bare Cu(111) slab, tetrakis(dimethylamido)hafnium adsorbed on a full inhibitor layer of pyrrole (bound by pyrrole → C4H4N* + ½ H2; 4.0 per nm²), less one molecule per cell,, 1.48 nm² cell by r²SCAN+rVV10 (remark: the inhibitors move aside, over an unknown barrier) → shortest distance from the molecule's Hf to an inhibitor's N 2.43 Å, shortest distance from the molecule's N to the surface's Cu 2.07 Å, height of the precursor's Hf above the undisturbed layer's top heavy atom -0.4 Å, net Bader charge of the adsorbed molecule 0.29 e